Computed values

hexagonal Fe3SnGe2 [P6/mmm] by r2SCAN with spin-orbit coupling in second variation → μ_orb of the most magnetic atom (r2SCAN) 0.048 μ_B
cubic Fe2TcAl [Fm-3m] by r2SCAN with spin-orbit coupling in second variation → μ_orb of the most magnetic atom (r2SCAN) 0.056 μ_B
CeFe3B2 [Cmmm] by r2SCAN with spin-orbit coupling in second variation → μ_orb of the most magnetic atom (r2SCAN) 0.043 μ_B
tetragonal FeAl2B2 [P4/mbm] by r2SCAN with spin-orbit coupling in second variation → μ_orb of the most magnetic atom (r2SCAN) 0.009 μ_B
tetragonal FeCo3Ni3 [I4mm] by r2SCAN with spin-orbit coupling in second variation → μ_orb of the most magnetic atom (r2SCAN) 0.040 μ_B
tetragonal Fe3Ni4Al [I4/mmm] by r2SCAN with spin-orbit coupling in second variation → μ_orb of the most magnetic atom (r2SCAN) 0.041 μ_B
L10 CoPt [P4/mmm] by r2SCAN with spin-orbit coupling in second variation → μ_orb of the most magnetic atom (r2SCAN) 0.101 μ_B
CoNi4 [I4/mmm] by r2SCAN with spin-orbit coupling in second variation → μ_orb of the most magnetic atom (r2SCAN) 0.080 μ_B
γ′-tetrairon nitride [Pm-3m] by r2SCAN with spin-orbit coupling in second variation → μ_orb of the most magnetic atom (r2SCAN) 0.052 μ_B
tetragonal NbFe3Ni12 [P4/mmm] by r2SCAN with spin-orbit coupling in second variation → μ_orb of the most magnetic atom (r2SCAN) 0.046 μ_B
tetragonal Mn4N3 [I4/mmm] by r2SCAN with spin-orbit coupling in second variation → μ_orb of the most magnetic atom (r2SCAN) -0.005 μ_B
rhombohedral Zr2MnFe3 [R-3m] by r2SCAN with spin-orbit coupling in second variation → μ_orb of the most magnetic atom (r2SCAN) -0.006 μ_B
cubic Co2GaAl [Fm-3m] by r2SCAN with spin-orbit coupling in second variation → μ_orb of the most magnetic atom (r2SCAN) 0.023 μ_B
Fe8Co [I4/mmm] by r2SCAN with spin-orbit coupling in second variation → μ_orb of the most magnetic atom (r2SCAN) 0.039 μ_B
Hf3CoN [Cmcm] by r2SCAN with spin-orbit coupling in second variation → μ_orb of the most magnetic atom (r2SCAN) 0.061 μ_B
tetragonal TiFeNi6 [P4/mmm] by r2SCAN with spin-orbit coupling in second variation → μ_orb of the most magnetic atom (r2SCAN) 0.043 μ_B
rhombohedral Fe6CoGe [R-3m] by r2SCAN with spin-orbit coupling in second variation → μ_orb of the most magnetic atom (r2SCAN) 0.042 μ_B
tetragonal Fe2Ni5Al [I4/mmm] by r2SCAN with spin-orbit coupling in second variation → μ_orb of the most magnetic atom (r2SCAN) 0.039 μ_B
tetragonal Fe7Ga [I4/mmm] by r2SCAN with spin-orbit coupling in second variation → μ_orb of the most magnetic atom (r2SCAN) 0.045 μ_B
L10 MnPd [P4/mmm] by r2SCAN with spin-orbit coupling in second variation → μ_orb of the most magnetic atom (r2SCAN) 0.003 μ_B
Fe3Ge2Si [P6/mmm] by r2SCAN with spin-orbit coupling in second variation → μ_orb of the most magnetic atom (r2SCAN) 0.043 μ_B
cubic AlTi4Se4S4 [F-43m] by r2SCAN with spin-orbit coupling in second variation (remark: hardly tested for such a crystal) → μ_orb of the most magnetic atom (r2SCAN) -0.006 μ_B